Computed values

SevenNet-0+D3(BJ) (machine-learned potential) predicts that La₃LuO₄Bi₄S₈ (I4mm, #107) has a bulk modulus B0 of 71 GPa. SevenNet-0 (machine-learned potential) gives Zr₄Nb₂Fe₃Zn₃ (C2/m, #12) a bulk modulus B0 of 143 GPa.